- TaS₂ [Fmm2, no. 42], started as Cmm2: LDA+SOC formation energy from the elements -1.23 eV per atom [experiment: TaS2 (phase not stated): formation enthalpy -354 kJ/mol, or -1.223 eV/atom (298.15 K)]